Simulation summary

At the r2SCAN level, RbAl6Si2F27 in #155 shows a net spin moment of 0.00 μ_B/atom.
At the r²SCAN+U level, Cr8O21 in #2 shows a computed smallest direct gap of 1.56 eV.